Simulation summary

Calculations on AuIrSe₄ (space group #10) with r²SCAN yield an electron mass (along b) of 0.23 m_e, an electron mass (at 8° from [10−1]) of 0.25 m_e and an electron mass (at 13° from [101]) of 4.3 m_e.